According to r²SCAN, BaMg6Zn3 in P21/m has a DOS(E_F) of 0.44 per eV per atom.